compound; theory; highest zone-centre vibration of the computed cell [cm⁻¹]
rhombohedral YOF; DFT (PBEsol); 563.5